Computed values

At the AM05 level, rock salt CaO shows a conduction-band effective mass of 0.54 m_e. In the lab, CaO (phase not stated) shows an electron mass of 0.5 m_e (700 K, Hall mobility).

At the LDA level, AuRhS2 in P2/c (remark: doubtful: it includes the strain energy of another functional's geometry) shows a ΔE_f of -0.44 eV/atom.

According to r²SCAN, ZnCd5SeSTe4 in P3m1 (SL with (m, n) = (2, 2)) has a conduction-band effective mass of 0.11 m_e.

At the PET-OMat-S (machine-learned potential) level, Zr2TaVN2 in P4mm shows a ΔE_f of -1.22 eV/atom.

At the PBEsol level, FeNi4Pt in Amm2 shows a spin polarization around the Fermi energy of -46.67 % and a highest spin magnetic moment among all atomic sites of 2.840 μB.

At the r2SCAN-L level, HfNiAuAl in P-3m1 shows an electronic density of states near the Fermi level (within about 0.4 eV) of 0.448 states/eV per atom.

According to PBEsol, Nb2IrPtSi2 in Pmc2_1 (SL with (m, n) = (1, 1)) has an electronic density of states near the Fermi level (within about 0.4 eV) of 0.485 states/eV per atom, a modulus of rigidity (Hill average) of 119.7 GPa, a Young's modulus E in the Hill approximation of 309.6 GPa, a frequency of the highest optical mode at Γ in the computed cell of 443.1 1/cm, a ν (Hill average) of 0.294 and a polycrystalline longitudinal sound velocity of 5.897 km s⁻¹.

According to MACE-MPA-0 (machine-learned potential), ordered MoAs0.5P0.5 in Pmm2 (SL with (m, n) = (4, 4)) has a ΔE_f of -0.42 eV/atom.